DFT results

DFT (r2SCAN) gives Ti4SiBi2 (I4/mcm) an enthalpy of formation of -0.5 eV per atom.
DFT (r2SCAN) predicts that NaK5F6 (C2/m, monoclinic) has a mean atoms-in-molecules (AIM) charge on K of 0.87 e, a mean atoms-in-molecules (AIM) charge on Na of 0.90 e and a mean atoms-in-molecules (AIM) charge on F of -0.87 e.